Calculated properties

[hybrid DFT (HSE06)] Ga vacancy near the pseudomorphic In₀.₅Ga₀.₅As/InP(001) interface, 8.1 Å into the In0.5Ga0.5As from interface 1, at a site bonded to 4 As (remark: one site in one model; one charge is only metastable; the defect moves or rebonds away from this site; not converged with the cell's size; this method missed its lab check; includes rebonding): vertical level above valence band of In0.5Ga0.5As (charge +2 to +1) = 0.08 eV, relaxation energy after the vertical transition (charge +2 to +1) = 0.63 eV, mass-weighted displacement ΔQ between the charge states (+2/+1) = 34.8 amu^½ Å